{"formula": "threefold vacancy beside Sc and Sr in HfO2 at Δμ(O) = −1 eV", "xc": "VASP (PBEsol, Makov-Payne)", "thermal trap depth of the first electron [eV]": 0.340, "first-electron lattice relaxation energy E_rel [eV]": 1.01, "E_b [eV]": 2.80}